Task: estimate the PBE0-D3(BJ)//ωB97X-D3(BJ) result for the gas-phase dissociative ionization e⁻ + Ru(Me-amd)(CO)2 → Ru(Me-amd)(CO)⁺ + CO + 2 e⁻ (Me-amd: N,N'-dimethylacetamidinato) (remark: not checked against measurements).
Answer: thermochemical reaction threshold ΔE(0 K) 8.87 eV

Task: estimate the HSE06 result for a Hf monovacancy adjacent to an O monovacancy in ordered Hf0.5Zr0.5O2 (space group Pc) (polar orthorhombic phase, Hf and Zr in alternate (001) planes, charge -3, spin 1/2, on the O site with 2 Hf and 1 Zr at a mean 2.11 Å, about C1 symmetry, nucleus: Hf with 6 O at 2.02 to 2.23 Å, 3.54 Å from the atom with the most spin) (remark: hardly checked against measurements for such a metal; the isotropic part lacks core polarization).
Answer: A_iso(¹⁷⁷Hf) 103 MHz and dipolar ¹⁷⁷Hf hyperfine coupling constant T (A∥ = a_iso + 2T) 10.1 MHz

Task: estimate the r2SCAN+rVV10 result for the reaction AlMe3 → C3H8Al* + H* (by C-H scission; AlMe3 = trimethylaluminium) at a full inhibitor layer of butanethiol (bound by BuSH → C4H9S* + ½ H2; 6.1 per nm²), less one molecule per cell, on clean Cu(111) (supercell area of 1.48 nm²) (remark: not checked against measurements; an unconfirmed saddle).
Answer: ΔETS (vs. separated reactants) 0.59 eV, activation energy Ea referenced to the adsorbed state 1.14 eV and TS energy on the inhibited surface relative to that on the uninhibited surface, each at its best site 0.68 eV

Q: What does r2SCAN give for Ni at the bcc W Σ9 (114)[1-10] symmetric tilt GB (segregation site: most open W, boundary area per solute atom = 0.85 nm²) (remark: this method missed its lab check)?
A: The energy of the segregated solute minus that of the solute on a substitutional site in bulk W is -0.25 eV.

Q: What does LAK on r2SCAN geometries give for an O atom (bonded to 2 Ga and 1 Zn at 1.84 to 2.08 Å) in amorphous InGaZnO4 generated with a cooling rate of 270 K/ps (quenched, defect-free, sample ID 6) (remark: such values missed their lab check; a learned potential made the glass; the sign means little, as η is near 1)?
A: The ¹⁷O quadrupolar coupling constant C_Q is -3.72 MHz.

Q: What does PBEsol on HSE06 geometries give for a Fe-on-Ti substitution in rutile titanium dioxide (charge +2, spin 2, about Cs symmetry, nucleus: Ti with 6 O at 1.86 to 2.08 Å, 2.98 Å from the atom with the most spin) (remark: not checked against measurements)?
A: The nuclear quadrupole coupling constant CQ of ⁴⁷Ti is 14.0 MHz.

Task: estimate the ωB97M-V/SMD//B3LYP-D4 with no outer waters result for [Ta(C4H3O6)(OH)3]- in aqueous media (distorted octahedral, singlet, ligand bound by 1 alcohol O and 2 carboxyl O, protonated at alcohol O; ligand, in any protonation state: L-tartrate).
Answer: E(HOMO) -9.784 eV, lowest unoccupied MO energy (orbital may be spatially diffuse) 0.798 eV, continuum solvation energy -271.0 kJ/mol and magnitude of the dipole moment with the center of mass as origin 8.77 D

Q: What does PBEsol (partly with r2SCAN force constants) + T-matrix and Boltzmann transport give for a Sc-on-Si substitution in 3C-silicon carbide (space group F-43m) (defects of charge -1 at 1 × 10²⁰ cm⁻³, no scattering by free electrons or holes) (remark: the same calculation in r2SCAN missed its lab check on dopants that give free carriers; the defect's scattering is probably a little low; may not be converged in the phonon mesh; from a small supercell, whose images affect the defect strongly)?
A: The phonon thermal conductivity at room temperature with defect-induced force-constant changes but no mass difference is 268 W/(m K).

Q: What does r2SCAN molecular dynamics give for the recoil ejection of AlF from the surface of fluorinated α-Al2O3(0001), with 15.3 bridging F per nm² (kick along the outward normal to the group AlF as a whole with ligands that it shared with its neighbours, which has 3 Al-O, 2 Al-F and 1 F-Al bonds to the surface and whose Al lies 0.84 Å below the highest atom, 1.37 nm² cell at 0 K, one trajectory after a recoil of 7.416 eV) (remark: may be off, as the trajectory didn't conserve energy well)?
A: The net spin moment inside the atomic spheres of the AlF at 9.66 fs is 0.00 μ_B, the net spin moment inside the atomic spheres of the AlF at 23.48 fs is 0.00 μ_B, the net spin moment inside the atomic spheres of the AlF at 39.44 fs is 0.00 μ_B, the net spin moment inside the atomic spheres of the AlF at 59.3 fs is 0.00 μ_B, the net spin moment inside the atomic spheres of the AlF at 77.01 fs is 0.00 μ_B and the net spin moment inside the atomic spheres of the AlF at 106.74 fs is 0.00 μ_B.

Task: estimate the r2SCAN result for a Zn atom (bonded to 5 O; 3.65 Å from the defect) at interstitial H (charge -1; as H on metal; nearest metals In at 1.8 Å, Zn at 1.8 Å, Ga at 2.8 Å, In at 2.9 Å and Zn at 3.0 Å) in a-InGaZnO (In:Ga:Zn = 4:2:3) (remark: not checked against measurements; a learned potential made the glass; usually not the lowest form at this charge; without the cell's charged background, about 0.2 eV higher per unit of positive charge; with the core hole its sign may differ).
Answer: Zn 1s XPS binding energy shift (initial-state approximation) referenced to the mean of all Zn sites in the defect-free film 0.36 eV and initial-state chemical shift of the Zn 1s XPS binding energy from the same atom's defect-free value -0.03 eV

Q: What does r2SCAN give for an As monovacancy in gallium arsenide (defect charge of +1) (remark: the vacancy's electrons may be shared out unevenly)?
A: The avg. Bader charge (2 As sites, 4.1 Å from defect center) is -0.65 e.

Q: What does HSE06 on r2SCAN+rVV10 geometries give for substitutional Sr_Hf defect at the (100) 180° domain wall of Pca2_1 HfO2 (with the tetragonal pattern reversed and the polar layers in register, charge -2, defect at (0, 0, 0) of the non-polar parent's cell, one defect per 51 Å² of wall, wall moving with oxygen crossing the cation plane) (remark: not checked against measurements; uncorrected for its images' field, which can attract the wall)?
A: The domain-wall step barrier through the defect, easier direction is 0.107 eV, the energy barrier for the domain wall to step through the defect in the harder direction is 0.385 eV, the Ea for domain-wall motion past the defect (overall, easy direction) is 0.494 eV and the overall DW propagation barrier across the defect site (harder direction) is 0.553 eV.

Task: estimate the HSE06 result for a Si dangling bond (backed by two Si and one O) near the interface of SiO2 on Si0.75Ge0.25(001) strained to Si (0.8 Å into the Si0.75Ge0.25 from interface 2, Fermi level at the VBM of Si0.75Ge0.25, against H2 molecules) (remark: one site in one model; not checked against measurements).
Answer: defect formation energy from the H-passivated site, charge state +1 0.75 eV, defect formation energy from the H-passivated site, charge state 0 1.06 eV and defect formation energy from the H-passivated site, charge state -1 2.12 eV

Q: What does scalar-relativistic MP2 give for a pair of neutral Rh and Os atoms in vacuum (lowest state found, E(AB) − E(A) − E(B)) (remark: not checked against measurements)?
A: The interatomic potential energy U(r) at r = 0.4 Å is 7721.9 eV.

Q: What does HISS + transition-state theory with a kT/h prefactor give for a singly coordinated O with a dangling bond, bonded to one Si, near the SiO2/Si(001) interface, interface model 2 (3.4 Å into the amorphous SiO2 from interface 2, total charge 0, reaction: O-H + H′2 → O-H′ + HH′) (remark: one path at one site in one model; the same calculation in HSE06 missed its lab check)?
A: The lg(kf/s⁻¹), ZPE-corrected, at 125 °C is -21.4, the lg(kf/s⁻¹), ZPE-corrected, at 400 °C is -7.2, the log10 of the ZPE-corrected reverse rate constant in s⁻¹ at 125 °C is -21.7 and the log10 of the ZPE-corrected reverse rate constant in s⁻¹ at 400 °C is -7.3.

Task: estimate the r2SCAN on r2SCAN+rVV10 geometries result for a surface F atom (bonded to Hf; 0.5 Å below the adsorbate-free surface's top heavy atom) beside intact adsorbed EtOH on fluorinated monoclinic HfO2(-111) surface (18.3 F/nm²) (areal coverage of 0.76 per square nanometer) (remark: the surface is metastable, as it has a lower form; a bond of the surface opens).
Answer: ground-state q_Bader(F) -0.68 e and Q_Bader of F (final state, incl. core-hole charge) 0.05 e

Q: What does ωB97M-V//ωB97X-D3(BJ) give for the gas-phase dissociation OEt⁺ (rearranged) → HCHO⁺ + CH3 (parent molecule: ethoxyl radical) (remark: not checked against measurements)?
A: The E_diss at 0 K is 5.08 eV.

Task: estimate the r2SCAN with HSE06 band edges result for O on C's site in C (space group Fd-3m) (remark: the host's gap may be too narrow).
Answer: transition level ε(+2/+1) measured from the VBM 0.46 eV and transition level ε(+2/+1) measured down from the CBM 4.84 eV

Q: What does r2SCAN+rVV10 give for Cu_4 on Si(100)-(2×1) fully terminated by H at one H per dimer atom (minimum-energy configuration found, non-reacted with the surface) (remark: this method missed its lab check; rests on an intact structure that is metastable against reacting with the surface; the flat form isn't level)?
A: The formation energy per atom relative to the bulk metal is 1.35 eV, the mean adsorption energy per atom relative to free atoms (positive = exothermic) is 2.78 eV and the binding energy relative to separate adsorbed clusters of 2 and 2 atoms (positive if bound) is 0.95 eV.

Task: estimate the transition-state theory on HSE06-D3(BJ)//r2SCAN+rVV10 result for the reaction Hf(NMe2)4 → Hf(NMe2)3* + NMe2* (Hf(NMe2)4 = tetrakis(dimethylamido)hafnium) at a full inhibitor layer of butylphosphonic acid (bound by BuPO3H2 + OH* → PC4H10O3* + H2O; 5.6 per nm²), less one molecule per cell, on model native oxide of Cu: Cu2O(100), bridging OH coverage 5.6 per nm² (1.43 nm² periodic slab, gas held at 10 Pa) (remark: not checked against measurements; from a constrained structure, not a true saddle; the final products' energy is unknown; the reference layer relaxed to a lower form; with estimated vibrations).
Answer: lg(r_net / s⁻¹) per site, competing pathways excluded, T = 150 °C -93.4, lg(r_net / s⁻¹) per site, competing pathways excluded, T = 250 °C -76.6 and lg(r_net / s⁻¹) per site, competing pathways excluded, T = 350 °C -65.1

Q: What does PBEsol ΔSCF on r2SCAN+rVV10 geometries give for an O atom (bonded to C; one of 3 alike) of gaseous tricarbonyl(methylcyclopentadienyl)manganese (Mn(MeCp)(CO)3) (isolated molecule) (remark: its lab check passed, but lacked some of these elements)?
A: The O 1s core ionization energy (vacuum-level reference, calibrated using one measured peak) is 538.76 eV and the O 1s CLS relative to O coordinated to 2 H in an isolated H2O molecule is -1.14 eV.

Task: estimate the RPBE//rev-vdW-DF2 result for the reaction Co(Me-amd)2(g) + 2 SiH3CH3(g) → CoSi2(s) + 2 CH3NC(CH3)NCH2(g) + C2H4(g) + 5 H2(g) (Me-amd: N,N'-dimethylacetamidinate) (remark: this method missed its lab check, putting depositions too far uphill).
Answer: reaction energy without zero-point or thermal corrections 1.85 eV, reaction free energy ΔG(T = 200 °C, pi = 1 bar for each gas) -1.48 eV, reaction free energy ΔG(T = 300 °C, pi = 1 bar for each gas) -2.04 eV and reaction free energy ΔG(T = 400 °C, pi = 1 bar for each gas) -2.62 eV

Task: estimate the LAK on r2SCAN geometries result for P-site-doped InP (F-43m) with 7.3×10²⁰ Te atoms per cm³ (3.7% of that sublattice) (neutral dopants in a periodic supercell, lattice constants fixed at the undoped r2SCAN+rVV10 values, without SOC) (remark: not checked against measurements).
Answer: change in VBM energy due to doping, with the host atom cores as reference -0.047 eV, spectral weight PKm(k) of the valence band edge state 99 %, proportion of the VBM wavefunction residing on Te 3.2 %, EC(doped) − EC(undoped) with the host cores aligned -0.033 eV, unfolded weight at the conduction band edge Ec 98 % and atom-projected weight of Te at the conduction band edge EC 0.9 %

Q: What does r2SCAN give for a Zn atom (bonded to 4 O; 2.90 Å from the defect) at an O vacancy holding one H (charge +1; as H on metal; the missing O was bonded to 2 In, 1 Ga and 1 Zn; nearest metals In at 2.0 Å, In at 2.2 Å, Ga at 2.3 Å, Zn at 2.9 Å and Ga at 3.3 Å) in amorphous In-Ga-Zn oxide (In:Ga:Zn = 3:1:2) (remark: such values missed their lab check; a learned potential made the glass)?
A: The ⁶⁷Zn quadrupolar coupling constant C_Q is -30.8 MHz and the EFG asymmetry parameter η is 0.83.